First-principles data

When Fe2O3 [R-3c, no. 167] is calculated with HSE06, the total magnetic moment per atom is 0.40 μB/atom. When it is measured, the saturation moment per atom is 0.002 μB (α (hematite), in a saturating field, along perpendicular to [111], weak ferromagnetic moment of canted antiferromagnet).
When ordered VSeBr0.5Cl0.5 [Pm, no. 6] is calculated with mTASK, the total magnetic moment per atom is 0.67 μB/atom.
We ran WC on Co2Si [Fm-3m] (-2% biaxial strain in the (001) plane) and found that its total magnetic moment per atom is 0.10 μB/atom.
When EuIr2Ge2 [I4/mmm] (on the lattice of CaIr2Ge2) is calculated with r2SCAN, the total magnetic moment per atom is 1.38 μB/atom.
We ran LDA on PdCo4Pt [P2/m, no. 10] (fixed MnCo4Pd cell) and found that its total magnetic moment per atom is 1.21 μB/atom.
When Al3NiMn2 [P4/mmm, no. 123] is calculated with PBEsol+SOC, the total magnetic moment per atom is 0.70 μB/atom.
When NiCoPt2Ca2P4 [C222, no. 21] is calculated with r2SCAN, the total magnetic moment per atom is 0.18 μB/atom.
When L21 Fe2VSi (at p = 7.5 GPa) is calculated with r2SCAN, the total magnetic moment per atom is 0.22 μB/atom.
When Cr4MnCaSe8 [F-43m, no. 216] (-0.5% strain applied along the [111] axis) is calculated with LDA, the total magnetic moment per atom is 1.21 μB/atom.
When PbMn3 [Fm-3m, no. 225] is calculated with HISS (remark: not the ground state), the total magnetic moment per atom is 3.52 μB/atom.
We ran GAM on Pt8MoCrV2 [Fmmm, no. 69] (remark: not the ground state; doubtful) and found that its total magnetic moment per atom is 0.14 μB/atom.
We ran HSE12s on CoNi2Cu [P4/mmm] (on the lattice of CoPt2Cu) and found that its total magnetic moment per atom is 1.01 μB/atom.